HSE06 hybrid DFT predicts that ZnPt2Sc2 (C2/m) has a density of states N(E) averaged over approximately E_F ± 0.4 eV of 0.464 states/eV per atom and a highest Γ-point phonon frequency of the simulation cell of 270.3 cm-1.
LDA (VWN) predicts that BiAsSe3 (R3m) has a hole effective mass (harmonic mean over directions) of 0.292 m_0.
OFR2 gives ZnInY4 (P4/mmm) (lattice fixed to that of Y4AuZn) a density of states N(E) averaged over approximately E_F ± 0.2 eV of 1.137 states/eV per atom.
HSE06 hybrid DFT predicts that lead diselenide (Pa-3) has a calculated minimum direct band gap of 1.304 eV.